crystal	space group	system	functional	result	measured
Au2AgGa	R-3m	-	MACE-MPA-0 (machine-learned potential)	frequency of the lowest Γ-point optical mode (negative values denote imaginary frequencies) 39.64 1/cm	-
MgTaRu2	Fm-3m	-	r²SCAN	frequency of the lowest Γ-point optical mode (negative values denote imaginary frequencies) 152.5 1/cm	-
FeCuC5N6O	I4mm	-	SevenNet-l3i5+D3(BJ) (machine-learned potential)	frequency of the lowest Γ-point optical mode (negative values denote imaginary frequencies) -102.7 1/cm	-
TiPtAl	P63/mmc	uniaxially strained by +2.4% along [11-20]	HSE06	frequency of the lowest Γ-point optical mode (negative values denote imaginary frequencies) 83.42 1/cm	-
ScZrSi2Bi2	P4mm	-	HISS	frequency of the lowest Γ-point optical mode (negative values denote imaginary frequencies) 75.64 1/cm	-
Al3BP3As	Pmm2	-	GGA-PBEsol	frequency of the lowest Γ-point optical mode (negative values denote imaginary frequencies) 58.14 1/cm	-
VFe3	Pm-3m	-	LDA	frequency of the lowest Γ-point optical mode (negative values denote imaginary frequencies) 204.1 1/cm	-
Mo3Rh2Co	P-6m2	at 2 GPa	GGA-PBEsol	frequency of the lowest Γ-point optical mode (negative values denote imaginary frequencies) 75.31 1/cm	-
CaMnCr4Se8	F-43m	-	r²SCAN	frequency of the lowest Γ-point optical mode (negative values denote imaginary frequencies) 81.93 1/cm	-
La3AuS6	P-1	-3.6% biaxial strain in the (001) plane, other dimensions held	PET-OMat-S (machine-learned potential)	frequency of the lowest Γ-point optical mode (negative values denote imaginary frequencies) 26.05 1/cm	-
HfSiC2	Cm	-	PET-OMAD-S (machine-learned potential)	frequency of the lowest Γ-point optical mode (negative values denote imaginary frequencies) 73.52 1/cm	-
SrMg2P2	P-3m1	uniaxially strained by +0.8% along [0001]	r²SCAN	frequency of the lowest Γ-point optical mode (negative values denote imaginary frequencies) 126.9 1/cm; average lattice thermal conductivity at 300 K 7.363 W m-1 K-1; lattice thermal conductivity perpendicular to the c axis at 300 K 8.095 W m-1 K-1; c-axis lattice thermal conductivity at 300 K 5.899 W m-1 K-1; orientation-averaged phonon thermal conductivity at 300 K for isotopically pure material 7.472 W m-1 K-1	-
ZrCoNiZn	F-43m	-	r²SCAN	frequency of the lowest Γ-point optical mode (negative values denote imaginary frequencies) 164.4 1/cm	-
ZrIr2As2	I4/mmm	keeping the ZrCo2As2 lattice	MACE-MPA-0 (machine-learned potential)	frequency of the lowest Γ-point optical mode (negative values denote imaginary frequencies) 102.6 1/cm	-
10H-zinc(II) sulfide	-	+1.5% (11-20) biaxial strain, out-of-plane dimension fixed	r²SCAN	frequency of the lowest Γ-point optical mode (negative values denote imaginary frequencies) 27.81 1/cm; orientationally averaged electronic relative permittivity ε_r,∞ 5.424; static refractive index n(0) averaged over directions 2.329	unstrained ZnS (phase not stated): electronic permittivity = 5.17, refractive index = 2.36 (optical region)
Sb2ScAlO6	R3m	+1.5% [1-100]/[0001] shear strain	r²SCAN	frequency of the lowest Γ-point optical mode (negative values denote imaginary frequencies) 70.37 1/cm; orientationally averaged electronic relative permittivity ε_r,∞ 4.525; static refractive index n(0) averaged over directions 2.127	-